Calculated properties

Q: What does GGA-PBEsol give for a (110) film of IrAl (about 11 Å thick, with Pt for the outermost Al)?
A: The mean distance to the closest neighbouring atom is 2.542 angstrom, the vertical distance between the top and bottom atoms is 8.913 angstrom and the substituent–host nearest-neighbor distance in the film is 2.616 angstrom.

Q: What does HSE06@PBE give for the (010) surface plane of orthorhombic aluminum tantalum oxide (AlTaO4) (#60) (16.9 Å thin film)?
A: The E_vac − E_CBM is 3.12 eV.

Task: estimate the rSCAN result for the (110) surface plane of cubic Ba3Sr intermetallic (#225) (3.4 Å thin film) (remark: doubtful: it includes the strain energy of another functional's geometry).
Answer: surface energy per unit area 0.38 J/m2

Task: estimate the PBE0 result for InTaO4 (Cmcm).
Answer: computed band gap Eg 5.25 eV

Task: estimate the HSE06@PBE result for a (100) film of aluminum oxide (Al2O3) (~12 Å thick, outermost Al replaced by Ga).
Answer: E_vac − E_CBM 2.99 eV

Task: estimate the SevenNet-0 (machine-learned potential) result for tetragonal Sc2Se2Te (100) (#119) (8.2 Å thin film).
Answer: surface energy per unit area 0.24 J/m2

Task: estimate the GGA-PBE result for the neutral O_i defect in ilmenite-type MnSnO3 (vs. pure elements, 40 atoms/cell).
Answer: energy of formation 1.90 eV

Task: estimate the GGA-PBE result for the neutral V_Hf defect (next to 3 Se and 3 Te) in monoclinic HfTaSe3Te (#6) (24-atom simulation cell).
Answer: DOS within ~0.4 eV of EF 0.383 states/eV per atom

Q: What does GGA-PBE give for a sheet of HfSTe?
A: The a is 3.790 angstrom, the mean distance to the closest neighbouring atom is 2.665 angstrom, the vertical distance between the top and bottom atoms is 3.209 angstrom and the mean separation ⟨d⟩ between sulfur and its 3 closest neighbors is 2.544 angstrom.

Q: What does r²SCAN give for the (110) surface plane of tetragonal hafnium niobium carbide (HfNbC2) (#123) (6.8 Å thin film)?
A: The mean distance to the closest neighbouring atom is 2.218 angstrom, the vertical distance between the film's topmost and bottommost nuclei is 4.602 angstrom and the minimum atomic pair distance r_min is 2.101 angstrom.

Q: What does GGA-PBEsol give for the (010) surface plane of orthorhombic magnesium tin sulfide (Mg2SnS3) (#71) (8.2 Å thin film)?
A: The computed band gap Eg is 1.05 eV.

Q: What does SevenNet-l3i5 (machine-learned potential) give for the neutral V_N defect (site 2 of 5) in rhombohedral scandium indium aluminum nitride (ScIn3AlN5) (#160) (vs. pure elements, 30 atoms/cell)?
A: The energy of formation is 1.70 eV.

Q: What does GGA-PBEsol give for trigonal Al2InGa3AsN5 (#143)?
A: The εs is 12.6.

Q: What does GGA-PBE give for ScNi2Si2 (I4/mmm)?
A: The DOS within ~0.2 eV of EF is 0.695 states/eV per atom.

Q: What does GGA-PBEsol give for a sheet of CdI2 (under +1% of biaxial strain in its plane)?
A: The a is 4.260 angstrom and the vertical distance between the top and bottom atoms is 3.370 angstrom.

Task: estimate the GW (G₀W₀@PBE) result for As2S3 (C2/m).
Answer: computed band gap Eg 1.28 eV
Experimentally, As2S3 (amorphous) has an optical gap of 2.28 eV (300 K, photon energy where absorption coefficient is 100 cm-1, optical absorption).

Task: estimate the r²SCAN result for the (100) surface plane of tetragonal hafnium cobalt nickel silicide (HfCoNiSi2) (#119) (5.5 Å thin film) (remark: doubtful: the cell's symmetry or starting geometry may have kept it from a lower structure).
Answer: mean distance to the closest neighbouring atom 2.313 angstrom, vertical distance between the film's topmost and bottommost nuclei 4.146 angstrom and minimum atomic pair distance r_min 2.169 angstrom

Q: What does LAK give for cubic SrTiO3 (#221)?
A: The hole conductivity effective mass (directional harmonic mean) is 1.185 m₀.

Q: What does SevenNet-0 (machine-learned potential) give for the neutral V_Ti defect in monoclinic hafnium zirconium titanium nitride (Hf2ZrTiN4) (#10) (vs. pure elements, 32 atoms/cell)?
A: The energy of formation is 2.54 eV.

Q: What does r2SCANh give for a neutral Fe vacancy in KFeSe2 (C2/c) (32-atom cell) (remark: doubtful)?
A: The computed largest energy gap near the Fermi level is 0.762 eV.

Q: What does rev-vdW-DF2 give for a sheet of AuBr (P42/ncm) (3 layers)?
A: The electron effective mass m* is 0.64 m₀.

Q: What does GGA-PBEsol give for orthorhombic TiGeSi (110) (#22) (6.3 Å thin film)?
A: The electron work function is 4.67 eV.

Q: What does PET-MAD-S 1.6 (machine-learned potential) give for the Li_Cu defect in rhombohedral Pt3CuAl4 intermetallic (#146) (sublattice concentration 1/4)?
A: The substitution energy is -0.31 eV.

Task: estimate the PBE+D3(BJ) result for a sheet of monoclinic Bi2Sb2SeTe5 (#12) (thickness 1 layer).
Answer: cleaving energy 0.43 J/m2